First-principles data

HSE06 ΔSCF on r2SCAN+rVV10 geometries gives a surface Zn atom (bonded to 4 O; 1.3 Å below the adsorbate-free surface's top heavy atom; one of 2 alike) beside intact adsorbed CO2 on hydroxylated (0001) slab of wurtzite ZnO (bridging OH: 5.6 nm⁻²) (surface coverage 0.92 nm⁻²) (remark: the slab has an unscreened polarization field; the slab's own field lowers the top's lines by roughly 0.2 eV against the substrate's; a bond of the surface opens) a Zn 2p3/2 chemical shift referenced to the substrate's own Zn 2p3/2 line of 0.51 eV.